Calculated properties

Task: estimate the rSCAN result for Ta4NbVC2N4 (P3m1).
Answer: density of states within about 0.4 eV of the Fermi energy 0.411 states/eV per atom

Task: estimate the r²SCAN+D3(BJ)-ATM result for CO2 (P42/mnm) (at 9 GPa).
Answer: enthalpy difference with respect to the P6222 structure 840.5 meV per atom